First-principles data

crystal  system  theory  remark  result
bare Cu(100)  N atom (bonded to 2 H and C, and to Cu of the surface) of intact adsorbed aniline, coverage 0.99 per nm²  r2SCAN ΔSCF on r2SCAN+rVV10 geometries  its lab check passed, but had no case like this  N 1s core-level binding energy relative to EF (calibrated against one experimental peak) 400.58 eV
amorphous Si3N4 with 4.3 F and 4.3 NH per nm²  N atom (bonded to 2 C and Hf, and to Si of the surface) of intact adsorbed Hf(NMe2)4, coverage 0.86 per nm²  r2SCAN ΔSCF on r2SCAN+rVV10 geometries  its lab check passed, but had no case like this; one small patch, and a learned potential made the glass; the surface is metastable, as it has a lower form  N 1s BE (vs. E_vac of the adsorbate-free surface, one-point calibration to experiment) 403.80 eV; N 1s BE shift from the substrate signal 0.99 eV; N 1s core-level shift excluding final-state screening, relative to the same line of the substrate 0.94 eV; relaxation contribution to the N 1s chemical shift with respect to the substrate peak 0.05 eV
fluorinated ZnO(10-10) surface of wurtzite, 11.9 F per nm²  N atom (bonded to 2 C, and to Zn of the surface) of intact adsorbed pyridine, coverage 0.75 per nm²  HSE06 ΔSCF on r2SCAN+rVV10 geometries  its lab check passed, but had no case like this; the surface is metastable, as it has a lower form; a bond of the surface opens  N 1s BE (vs. E_vac of the adsorbate-free surface, one-point calibration to experiment) 406.67 eV
amorphous HfO2 with 6.7 OH per nm²  N atom (bonded to H, and to O and 2 Hf of the surface) of intact adsorbed NH, coverage 0.84 per nm²  PBEsol ΔSCF on r2SCAN+rVV10 geometries  its lab check passed, but had no case like this; one small patch, and a learned potential made the glass; a bond of the surface opens  N 1s BE (vs. E_vac of the adsorbate-free surface, one-point calibration to experiment) 403.49 eV
TiN(111), with a full layer of NH in the places of the next N  N atom (in F2HN, which has no bond to the surface; bonded to H and 2 F; donating an H bond to N) of reacted NF3 (split into F2HN (with H from the slab, with no bond to the surface) and F (on Ti)), coverage 1.08 per nm²  PBEsol ΔSCF on r2SCAN+rVV10 geometries  its lab check passed, but had no case like this; an idealized termination; other products may be lower; a charge-transfer final state, so the main line may lie higher  N 1s core-level binding energy relative to EF (calibrated against one experimental peak) 402.29 eV; N 1s BE shift from the substrate signal 4.85 eV
α-cristobalite SiO₂(101) at a surface fluorine coverage of 4.9 nm⁻²  N atom (in C2H6N; bonded to 2 C, and to Si of the surface) of reacted ZrCp(NMe2)3 (split into C9H17FN2Zr (with F from the slab, with no bond to the surface) and C2H6N (on Si)), coverage 0.61 per nm²  r2SCAN ΔSCF on r2SCAN+rVV10 geometries  its lab check passed, but had no case like this; other products may be lower  N 1s BE (vs. E_vac of the adsorbate-free surface, one-point calibration to experiment) 404.55 eV
Ir(111), with a quarter layer of O in fcc hollows (2×2)  N atom (in C4H12N2Si; bonded to 2 C and Si, and to Ir of the surface) of reacted SiH2(NMe2)2 (split into C4H12N2Si (on Ir and O), H (on O) and H (on Ir)), coverage 0.98 per nm²  RPBE ΔSCF on r2SCAN+rVV10 geometries  its lab check passed, but had no case like this; other products may be lower  N 1s core-level binding energy relative to EF (calibrated against one experimental peak) 398.89 eV
pristine p(2×2)-reconstructed Ge(100) with buckled dimers  N atom (bonded to N and C, and to Ge of the surface) of intact adsorbed benzotriazole, coverage 0.78 per nm²  r2SCAN ΔSCF on r2SCAN+rVV10 geometries  its lab check passed, but had no case like this; less sure, as electrons probably drifted into a level that the hole pulls down  N 1s BE (vs. E_vac of the adsorbate-free surface, one-point calibration to experiment) 405.74 eV